DFT results

[hybrid DFT (HSE06)] Hf2 N2 Se1(0 1 0) surface (Immm, orthorhombic), 12.3 Å film: surface energy γ = 0.99 J/m^2
[hybrid DFT (HSE06)] Ti-Nb-Co compound Ti₅NbCo₆ (Immm, orthorhombic): calculated E_g = 0.00 eV
[DFT-PBEsol] Ge7 Si3 Sn6 (Pm, monoclinic), neutral tin vacancy (V_Sn) (site 2 of 6), 32-atom cell, from the pure elements (remark: doubtful): defect formation energy = 1.48 eV
[DFT-PBEsol] V₃B₂ (vanadium boride) (P4/mbm, tetragonal), yttrium atom occupying a vanadium lattice site (Y_V) (12-fold site), 1 in 18: substitution energy E_sub = 4.76 eV
[DFT (r2SCAN)] K1 Se4 Si1 Y1 (P2₁, monoclinic): average electron effective mass = 1.04 m0
[hybrid DFT (HSE06)] Ir-In-Ga compound Ir₅InGa₄ (P4/mmm, tetragonal), (1 0 1) surface plane, 11.8 Å film: calculated E_g = 0.00 eV
[DFT (r2SCAN)] InGa₅N₆ (indium gallium nitride) (C2, monoclinic), (1 0 0) surface plane, 4.9 Å film: CBM depth below vacuum = 4.44 eV
[mBEEF] Ag2 Cd1 S3 Se1 Sn1 (Cm, monoclinic), magnesium atom occupying a silver lattice site (Mg_Ag), 1 in 8 (remark: doubtful): calculated maximum bandgap in the neighbourhood of the Fermi energy = 0.753 eV
[DFT (LDA)] B1 O3 Sb1, phosphorus atom occupying an antimony lattice site (P_Sb) in a sheet, 1 in 6 (remark: doubtful): CBM depth below vacuum = 2.89 eV
[MS-B86bl] Mg₂Pt₅Sb (magnesium platinum antimonide) (Pbam, orthorhombic), neutral magnesium antisite on the antimony site (Mg_Sb), 32-atom cell, from the pure elements (remark: doubtful: it includes the strain energy of another functional's geometry): defect formation energy = -0.88 eV
[DFT (r2SCAN)] Mo2 S1 Se2 Te1, isolated sheet (remark: doubtful): CBM depth below vacuum = 4.17 eV
[r2SCAN+rVV10] Ag-Au-Pd-Sn compound AgAuPdSn (F4̄3m, cubic), (1 1 0) surface plane, 4.6 Å film: calculated E_g = 0.00 eV
[hybrid DFT (HSE06)] Ac1 O6 Sc1 Te1(112̄0) surface (P312, trigonal), 8.0 Å film: calculated lowest direct band-gap energy E_dir = 3.950 eV
[DFT-PBEsol] Cu-Al compound Cu₂Al₃ (P3̄m1, trigonal), tantalum atom occupying an aluminum lattice site (Ta_Al) (6-fold site), 1 in 27: substitution energy E_sub = 1.95 eV
[vdW-DF-C09] Mg-Ag-In compound MgAg₈In₂ (C2/m, monoclinic), (1 0 0) surface plane, 14.3 Å film (remark: doubtful: it includes the strain energy of another functional's geometry): surface energy γ = 1.21 J/m^2
[GAM] Mg1 Se1 Te3 Zn3 (Pmm2, orthorhombic): θ_D from elastic constants = 218.5 K
[r2SCAN+rVV10] TiVMn2S8 (P-1): calculated E_g = 0.00 eV
[DFT-PBEsol] Sc-Rh-Co-In compound ScRhCoIn (F4̄3m, cubic), neutral scandium antisite on the rhodium site (Sc_Rh), 32-atom cell: mean density of states in a window of roughly ±0.4 eV centred on E_F = 0.492 states/eV per atom, degree of spin polarisation around E_F = 1.37 %, net spin magnetisation per cell = 0.237 μ_B, maximum local spin moment = 0.257 μ_B
[DFT-PBEsol] MgPt3 (Cmmm): mean density of states in a window of roughly ±0.4 eV centred on E_F = 0.654 states/eV per atom
[r2SCAN+D3(BJ)] Sc₂Se₃ (scandium selenide) (R3̄m, rhombohedral), isolated sheet, 3 layers: CBM depth below vacuum = 4.95 eV
[hybrid DFT (HSE06)] Sr-Co-Ga compound SrCo₂Ga₂ (I4/mmm, tetragonal), (1 0 0) surface plane, 8.3 Å film: calculated E_g = 0.00 eV
[DFT (LDA)] Cd₂InVAs₄ (cadmium indium vanadium arsenide) (I4̄, tetragonal), titanium atom occupying a vanadium lattice site (Ti_V), 1 in 4: mean density of states in a window of roughly ±0.4 eV centred on E_F = 0.363 states/eV per atom
[DFT-PBEsol] Ba-Ti-Bi compound BaTiBi₃ (P6₃/mmc, hexagonal), (101̄0) surface plane, 6.5 Å film: mean density of states in a window of roughly ±0.2 eV centred on E_F = 0.935 states/eV per atom
[DFT (r2SCAN)] As1 Au2 Rb1 S4 (I222, orthorhombic), silicon atom occupying an arsenic lattice site (Si_As), 1 in 4: a-axis length = 6.312 angstrom, b lattice parameter = 7.790 angstrom, c lattice constant = 8.657 angstrom, average bond length at the dopant site (4 nearest neighbors) = 2.151 angstrom, change in cell volume per atom = -3.514 %
[MS0] TlIn4I5 (R-3m), neutral In vacancy (site 1 of 2), 30-atom cell, from the pure elements (remark: doubtful: it includes the strain energy of another functional's geometry): defect formation energy = 0.62 eV
[hybrid DFT (HSE06)] Ge1 Hf1 O4(1 0 0) surface (I4₁/amd, tetragonal), 10.0 Å film: IP = 8.36 eV
[DFT (r2SCAN)] Y-Sc-Ga compound YScGa (P4/nmm, tetragonal), (1 0 0) surface plane, 6.4 Å film: mean NN distance = 2.860 angstrom, slab thickness d between the centres of the outermost atoms = 4.490 angstrom, min. internuclear distance = 2.759 angstrom
[DFT-PBEsol] Ba2InO3F (P4/nmm), (100) surface, 6.2 Å film: IP = 4.14 eV
[DFT-PBEsol] Ca-La-Pd compound CaLa₂Pd₂ (P4/mbm, tetragonal), (1 0 1) surface plane, 12.7 Å film: mean density of states in a window of roughly ±0.2 eV centred on E_F = 0.938 states/eV per atom
[hybrid DFT (HSE06)] Ti-Nb-Ga compound TiNb₃Ga₂, thin film exposing the (010) face, about 13 Å thick (on the ordered crystal's own axes), with Al for the outermost Ga: mean density of states in a window of roughly ±0.2 eV centred on E_F = 0.690 states/eV per atom
[hybrid DFT (HSE06)] Sr₂ScBiO₆ (strontium scandium bismuth oxide) (R3̄, rhombohedral), (112̄0) surface plane, 5.8 Å film: IP = 6.32 eV
[SevenNet-l3i5 (machine-learned potential)] Al1 Li1 O6 Si2 (C222, orthorhombic), neutral oxygen vacancy (V_O) (2-fold site), 40-atom cell, from the pure elements: defect formation energy = 5.94 eV